amorphous 3:1:2 indium-gallium-zinc oxide, Zn atom (neighbours O at 1.93, 1.96, 1.96 and 2.01 Å; nearest metal In at 2.98 Å; 2.66 Å from the defect) at interstitial H (charge 0; as H on metal; nearest metals In at 2.4 Å, Zn at 2.7 Å, Zn at 2.8 Å, Zn at 3.0 Å and In at 3.1 Å) by LAK on r2SCAN geometries (remark: a learned potential made the glass; the structure isn't a minimum in HSE06; this form is never the stable one in HSE06) => net s spin on the atom (in its PAW sphere) -0.002 electrons, net p spin on the atom (in its PAW sphere) -0.002 electrons, net d spin on the atom (in its PAW sphere) 0.003 electrons
amorphous 2:1:2 indium-gallium-zinc oxide, O atom (neighbours Zn at 2.05 Å (which has 4 O), In at 2.16 Å (5 O), In at 2.28 Å (5 O), In at 2.38 Å (5 O); 2.35 Å from the defect) with the most spin in its sphere at interstitial H (charge 0; as H on metal; nearest metals Zn at 1.7 Å, In at 2.0 Å, Zn at 3.1 Å, In at 3.2 Å and Ga at 3.3 Å) by HSE06 on r2SCAN geometries (remark: a learned potential made the glass; the structure isn't a minimum in HSE06; this form is never the stable one in HSE06) => net s spin on the atom (in its PAW sphere) 0.005 electrons, net p spin on the atom (in its PAW sphere) 0.202 electrons
amorphous InGaZnO4 (cooled at 3 K/ps), Ga atom (neighbours O at 1.82, 1.87 and 1.90 Å; nearest metal Zn at 3.06 Å; 1.62 Å from the defect) with the most spin in its sphere at an O vacancy (charge +1; the missing O was bonded to 1 In, 1 Ga and 2 Zn; nearest metals Ga at 1.6 Å, In at 2.1 Å, Zn at 2.5 Å, Zn at 2.5 Å and Zn at 3.7 Å) by LAK on r2SCAN geometries (remark: a learned potential made the glass; this form is never the stable one in HSE06) => net s spin on the atom (in its PAW sphere) 0.123 electrons, net p spin on the atom (in its PAW sphere) 0.115 electrons, net d spin on the atom (in its PAW sphere) 0.003 electrons
amorphous In-Ga mixed oxide with a molar In-to-Ga ratio of 2:1, Ga atom (neighbours O at 1.82, 1.84, 1.84 and 1.88 Å; nearest metal In at 3.05 Å; 4.82 Å from the defect) at an O vacancy (charge +1; the missing O was bonded to 2 In and 2 Ga; nearest metals Ga at 1.8 Å, Ga at 1.9 Å, In at 2.6 Å, In at 2.9 Å and Ga at 3.4 Å) by HSE06 on r2SCAN geometries (remark: a learned potential made the glass; this form is never the stable one in HSE06) => net s spin on the atom (in its PAW sphere) 0.004 electrons, net p spin on the atom (in its PAW sphere) 0.005 electrons, net d spin on the atom (in its PAW sphere) 0.001 electrons
amorphous 1:1:2 indium-gallium-zinc oxide, In atom (neighbours O at 2.13, 2.17, 2.17, 2.18, 2.21 and 2.31 Å; nearest metal Zn at 3.01 Å; 3.83 Å from the defect) at interstitial H (charge 0; as H on metal; nearest metals Zn at 1.7 Å, Zn at 2.0 Å, Ga at 2.6 Å, Ga at 3.3 Å and In at 3.3 Å) by LAK on r2SCAN geometries (remark: a learned potential made the glass; the structure isn't a minimum in HSE06; this form is never the stable one in HSE06) => net s spin on the atom (in its PAW sphere) -0.004 electrons, net p spin on the atom (in its PAW sphere) -0.003 electrons, net d spin on the atom (in its PAW sphere) 0.001 electrons
amorphous In-Ga-Zn oxide (In:Ga:Zn = 2:3:1), Ga atom (neighbours O at 1.85, 1.86, 1.89 and 2.07 Å; H at 1.84 Å; nearest metal Zn at 2.94 Å; 1.84 Å from the defect) at an O vacancy holding one H (charge 0; as H on metal; the missing O was bonded to 1 In and 2 Ga; nearest metals In at 1.8 Å, Ga at 1.9 Å, Ga at 2.4 Å, Zn at 2.8 Å and In at 3.0 Å) by HSE06 on r2SCAN geometries (remark: a learned potential made the glass; this form is never the stable one in HSE06) => net s spin on the atom (in its PAW sphere) 0.010 electrons, net p spin on the atom (in its PAW sphere) 0.019 electrons, net d spin on the atom (in its PAW sphere) 0.014 electrons
amorphous 1:3:6 indium-gallium-zinc oxide, Zn atom (neighbours O at 1.95, 1.97, 1.99 and 2.05 Å; nearest metal Zn at 3.03 Å; 4.53 Å from the defect) at an O vacancy (charge +1; the missing O was bonded to 2 Ga and 2 Zn; nearest metals Ga at 1.8 Å, Zn at 1.9 Å, Ga at 2.4 Å, Zn at 2.4 Å and Ga at 3.5 Å) by LAK on r2SCAN geometries (remark: a learned potential made the glass; this form is never the stable one in HSE06) => net s spin on the atom (in its PAW sphere) 0.001 electrons, net p spin on the atom (in its PAW sphere) 0.001 electrons, net d spin on the atom (in its PAW sphere) 0.002 electrons
amorphous In-Ga-Zn oxide (In:Ga:Zn = 5:1:3), O atom (neighbours Zn at 1.96 Å (which has 3 O), In at 2.10 Å (6 O), Zn at 2.10 Å (5 O), In at 2.21 Å (5 O); 3.01 Å from the defect) at an O vacancy (charge +1; the missing O was bonded to 2 In and 2 Zn; nearest metals Zn at 1.7 Å, In at 2.1 Å, In at 2.2 Å, Zn at 2.9 Å and Zn at 3.4 Å) by HSE06 on r2SCAN geometries (remark: a learned potential made the glass; the structure isn't a minimum in HSE06; it may ionize in a larger cell; this form is never the stable one in HSE06) => net s spin on the atom (in its PAW sphere) 0.005 electrons, net p spin on the atom (in its PAW sphere) 0.035 electrons